Within r²SCAN, Sr4As2ClBr (space group P2/m) (+1% biaxial strain in the (100) plane) is found to have a largest Cl–ligand distance in the first coordination shell of 3.325 Å and a lattice strain Δd/d0 of the (100) planes of -0.859 %.
Within r²SCAN, Sn7Sb (tin antimonide) (space group #121) (on the lattice of Sn7Ge) is found to have a density of electronic states g(E) within roughly 0.2 eV on either side of the Fermi level of 0.413 states/eV per atom.
Within r2SCAN+D3(BJ), ZnLa2N2 (zinc lanthanum nitride) (space group #139) is found to have a computed bandgap of 0.00 eV.
Within GGA-PBEsol, CrAu5 intermetallic (space group #123) (remark: not the ground state) is found to have a lowest zone-center optical phonon frequency (negative if imaginary) of 47.42 1/cm.
Within HSE06+D3(BJ), Ga2Tl2Se3Te (space group #160) (+2.4% biaxial strain in the (0001) plane) is found to have a computed bandgap of 0.28 eV.
Within GGA-PBEsol, corundum-type In2O3 (space group #167) (remark: doubtful) is found to have a mean electronic dielectric constant ε∞ of 5.152 and a direction-averaged n(0) of 2.270. Measurements on In2O3 (Ia-3) find an electronic permittivity of 4.08 (single crystal) and a refractive index of 1.958.
Within HSE, W2TaMo3 intermetallic (space group #35) (on the lattice of Ti2TaMo3) is found to have a computed bandgap of 0.00 eV.
Within PET-OMat-S (machine-learned potential), CsKNa2S2 (space group P4mm) is found to have a shear modulus (VRH average) of 9.59 GPa, a VRH Young's modulus of 24.89 GPa, a C11 of 39.38 GPa, a C12 of 7.08 GPa, a C13 of 16.34 GPa and a C33 of 26.82 GPa.